Computed values

DFT (PBE) gives ordered AlAs0.5Sb0.5 (space group R3m) (-1% equibiaxial strain in (11-20)) an E(ε) − E(0) of 2.170 meV atom⁻¹ and a mean in-plane stress (negative in compression) of -1.248 GPa. DFT (PBE) predicts that Co3Dy2Ge3Zn3 (space group P-62m) has a cell volume per atom of 16.2 A^3/atom.